DFT results

formula; space group; functional; remark; linear EO (Pockels) coefficient r42 [pm/V]; linear EO (Pockels) coefficient r51 [pm/V]; linear EO (Pockels) coefficient r33 [pm/V]; linear EO (Pockels) coefficient r12 [pm/V]; linear EO (Pockels) coefficient r31 [pm/V]; linear EO (Pockels) coefficient r62 [pm/V]
GeSbF5; P1; r2SCAN and r2SCAN+rVV10; signs depend on the cell's orientation; -6.36; -5.96; -5.38; -3.80; -2.86; 2.53